DFT-PBEsol run on Au7In2Ga2 (space group C2/m, no. 12) finished: bulk modulus = 102 GPa
DFT-r2SCAN run on BaNiO3 (space group P63mc) (remark: doubtful) finished: computed band gap = 1.7 eV
DFT (LDA) run on CuCoS2, (11-20) film, ca. 12 Å thick, in the ordered crystal's own setting, outermost Co sites occupied by Zn finished: density of states within about 0.2 eV of the Fermi level = 0.500 states/eV per atom
MEAM (force field) run on MoPd7 (space group I4/mmm, no. 139) finished: shear modulus (Hill average) = 55.56 GPa, Young's modulus (Hill average) = 153.1 GPa, elastic constant C11 = 248.7 GPa, elastic constant C12 = 184.3 GPa, elastic constant C13 = 189.4 GPa, elastic constant C33 = 252.6 GPa